DFT results

[r²SCAN] yttrium nickel rhodium boride Y2NiRh4B4 [Fmmm], (133) facet, treated as non-magnetic: work function = 3.9 eV
[r²SCAN] strontium calcium oxide SrCa3O4 [Cmmm]: ρ = 3.86 g cm⁻³, energy above the convex hull of competing phases = 29 meV atom⁻¹, atomisation energy per atom = 5.55 eV per atom
[HSE] Cu2MgSiSe3S [Pmn21]: theoretical VBM–CBM gap = 2.4 eV
[r2SCAN+rVV10] HgCd4Te5 [R3m], (11-20) surface: semilocal electron affinity χ = E_vac − EC = 4.74 eV, ionization potential (semilocal DFT) = 5.36 eV
[r²SCAN] magnesium manganese aluminum oxide MgMnAlO4 [Imma]: atomic volume = 10 Å³/atom
[GGA-PBEsol] Ag6InSb [Pmm2]: modulus of rigidity = 29 GPa, Young's modulus = 80 GPa
[r²SCAN] Ta2Mo intermetallic [I4/mmm], (110) facet: work function = 4.7 eV
[r²SCAN] Gd2Tl3Sn3 intermetallic [Pmmm]: bulk modulus B0 = 56 GPa
[the study of doping limits (r2SCAN+rVV10, against HSE06's band edges)] Y12Si5S28 [P1]: upper limit of the Fermi level under n-type doping, measured down from the CBM = 0.63 eV, EF − EV at the p-type doping limit = 0.64 eV
[r2SCAN (on a learned potential's structures, which DFT didn't relax again where its forces were small, with any size correction from that potential's own relaxations)] copper magnesium oxide CuMg3O4 [I4/mcm], ion: O, by: vacancy, directions: 1: activation energy for oxygen migration by the vacancy mechanism along the most favourable path = 2.25 eV
[r²SCAN] praseodymium silver telluride PrAg3Te3 [R-3], (0001) facet: surface energy γ = 0.3 J/m2
[rev-vdW-DF2] calcium hydride CaH [R-3m]: ρ = 1.70 g cm⁻³, energy above the convex hull of competing phases = 63 meV atom⁻¹, N(EF) = 0.33 per eV per atom
[r²SCAN] rubidium palladium germanide Rb6PdGe2 [R-3m]: ρ = 3.47 g cm⁻³, energy above the convex hull of competing phases = 168 meV atom⁻¹, atomisation energy per atom = 1.83 eV per atom, N(EF) = 0.34 per eV per atom
[r²SCAN] HfV2Al4 [I4/mmm]: site magnetic moment (max.) = 1.42 μB, magnetization = 0.00 T, unsigned degree of spin polarisation at EF = 0.00 %, energy by which FM order is favored over the best competing order = -117 meV per magnetic atom
[r2SCAN+U, with faces that a learned potential relaxed and DFT didn't] barium hafnium oxide Ba3Hf2O7 [I4/mmm]: 5 nm particle formation energy from slabs optimized with a machine learning potential rather than DFT = -3.464 eV per atom
[GGA-PBEsol] Ta2BS [P6_3/mmc]: atomic volume = 14 Å³/atom
[r²SCAN] Sc2NiGa8 intermetallic [P4/mmm]: formation enthalpy = -0.5 eV per atom
[r²SCAN] lithium tantalum oxide Li7TaO6 [P1]: magnetic moment = 0.0 Bohr magnetons per atom
[r2SCANh] loellingite FeAs2: theoretical lowest direct bandgap = 1.52 eV, theoretical fundamental gap including spin–orbit effects = 1.18 eV, ρ = 7.68 g cm⁻³, energy above the convex hull of competing phases = 22 meV atom⁻¹; vs measured: band gap = 0.22 eV (298 K), density = 7.4 g/cm³ (loellingite)
[r²SCAN] Co2InSn intermetallic [Fm-3m], (110) facet: surface energy γ = 1.0 J/m2
[r²SCAN] Mg4Al3Os(HPO4)4(PO4)4·8H2O [P1]: modulus of rigidity = 31 GPa, Young's modulus = 75 GPa
[r²SCAN] titanium niobium arsenide TiNbAs [Pnma], (101) facet: surface energy γ = 1.8 J/m2
[r2SCANh] Be8HgCd7Si16As32 [I-4]: theoretical VBM–CBM gap = 1.9 eV
[GGA-PBEsol] vanadium selenide V5Se4 [I4/m], (110) facet: surface energy γ = 0.7 J/m2
[r²SCAN] Y4Mg3Pt2 intermetallic [P2/m], neutral Y vacancy (V(Y)): change in net magnetic moment per vacancy = 0.00 μB
[r²SCAN] Cu3FeSe4 [P-43m], (311) surface: surface energy γ = 0.5 J/m2
[r²SCAN] Al3Si [Pm-3m]: magnetic moment = 0.0 Bohr magnetons per atom
[r²SCAN] EuPd2Al3 intermetallic [P6/mmm]: formation enthalpy = -0.8 eV per atom
[r²SCAN] Ca2Sn3O8 [C2/m]: ρ = 5.20 g cm⁻³, energy above the convex hull of competing phases = 16 meV atom⁻¹, atomisation energy per atom = 5.13 eV per atom
[r²SCAN] Hf12Zr24C36O [P2/m], treated as non-magnetic: formation enthalpy = -1.0 eV per atom
[r²SCAN] cesium vanadium telluride CsVTe2 [C2/c]: ρ = 4.39 g cm⁻³, energy above the convex hull of competing phases = 32 meV atom⁻¹, atomisation energy per atom = 3.32 eV per atom
[r²SCAN] Nb [Im-3m]: modulus of rigidity = 24 GPa, Young's modulus = 69 GPa; vs measured: shear modulus = 37.5 GPa (bcc, polycrystal, 298 K, commercial purity), Young's modulus = 103 GPa (wire)